Simulation summary

Calculations on rhombohedral LuInAl$_{2}$O$_{6}$ in R3, #146 with DFT (PBEsol) (remark: doubtful) yield a mean nearest-neighbour (NN) distance of lutetium for a coordination number of 6 of 2.231 angstrom.
With DFT (PBEsol), we obtain for monoclinic Cs$_{3}$LaLu$_{2}$S$_{6}$ in C2/m, #12 a mean nearest-neighbour (NN) distance of lutetium for a coordination number of 6 of 2.708 angstrom and a mean nearest-neighbour (NN) distance of lanthanum for a coordination number of 6 of 2.863 angstrom.
Calculations on triclinic Gd$_{4}$Lu$_{3}$ScO$_{12}$ in P$\bar{1}$, #2 with DFT (PBE) yield a mean nearest-neighbour (NN) distance of lutetium for a coordination number of 6 of 2.222 angstrom.